First-principles data

When copper impurity at the CSL Σ3 (111)[1$\bar{1}$0] symmetric tilt boundary in face-centred cubic iridium (solute in place of a boundary-plane Ir atom, 1 per 0.77 nm²) is calculated with r2SCAN (remark: this method missed its lab check), the dopant or impurity segregation energy, bulk Ir substitutional site as zero (negative if trapped) is -0.22 eV.